Computed values

free-standing (011) slab of polar orthorhombic (Pca21) HfO2 with 8 cation layers, polar axis along c, 1 NH3 adsorbed on each surface per 37 Å² cell | one-shot HSE06 on r2SCAN+rVV10 orbitals and geometries (remark: not checked against measurements; it may have no barrier to the lower form; sensitive to the arrangement of H; only metastable; the k-mesh can miss a band edge) | ionisation energy (polarization's positive face): 3.99 eV | ionisation energy (polarization's negative face): 6.39 eV | electron affinity (polarization's positive face): 1.13 eV | electron affinity (polarization's negative face): 3.54 eV | calculated band gap (counting any surface states): 2.85 eV